Simulation summary

CuGaSnS4 (I-4) by r²SCAN => bulk modulus B_0 45 GPa
WMoC (Pca2_1) by r²SCAN => ρ 13.00 g/cm³, energy relative to competing phases 49 meV/atom, E_coh 7.15 eV/atom, N(E_F) 0.48 per eV per atom